Computed values

RuCo2Cu (space group P4/mmm), Ag substituting for Cu, 1 in 8 | DFT-PBEsol | near-Fermi-level density of states (DOS, window half-width ≈ 0.4 eV) 1.212 states/eV per atom | spin polarisation in the vicinity of the Fermi level -30.70 % | cell spin magnetic moment 36.87 μB | largest on-site spin moment 1.703 μB
Pd5Sr4Zn3 (space group P-6m2), neutral interstitial argon atom (Ar_i), 36-atom host supercell, chemical potentials taken from the elemental phases | DFT-HSE06 (remark: doubtful: it includes the strain energy of another functional's geometry) | formation energy E_f 2.9 eV
N2NbY (space group Pnma), (100) face, 5.6 Å slab | DFT-PBEsol | near-Fermi-level density of states (DOS, window half-width ≈ 0.2 eV) 0.231 states/eV per atom
Al2Ga2InP5 (space group Cm), (010) face, 7.8 Å slab | DFT-r2SCAN | E_vac − E_CBM 4.1 eV
CaCu4La2Si4 (space group Immm), neutral copper vacancy (V_Cu) (4-fold site), 33-atom host supercell, chemical potentials taken from the elemental phases | DFT-HSE06 (remark: doubtful: it includes the strain energy of another functional's geometry) | formation energy E_f 1.6 eV
Zr2Ta2WC5 (space group C2/m), Ti substituting for Zr, 1 in 6 | r²SCAN+D3(BJ) | substitutional energy 0.2 eV
Cu2F8Zr (space group I422) | r²SCAN+D3(BJ)-ATM | average electron effective mass 2.62 m₀
Fe3Pd3Pt2 (space group P-4m2), zinc dopant on a platinum site (Zn_Pt) (next to 4 Fe and 8 Pd), 12.5% Zn doping | DFT-PBEsol | lattice parameter a 3.782 angstrom | lattice parameter c 7.633 angstrom | average distance from the impurity site to the 12 nearest atoms 2.685 angstrom | per-atom volume change ΔV/V0 -0.423 %